Computed values

atomic F adsorbed on θ-TaN(0001), with a full layer of NH in the places of the next N, 1.12/nm² coverage
functional: r2SCAN+rVV10
remark: an idealized termination; at best metastable, as a reacted form is lower in r2SCAN+rVV10; a bond of the surface opens
shortest adsorbate–surface F–Ta distance: 1.92 Å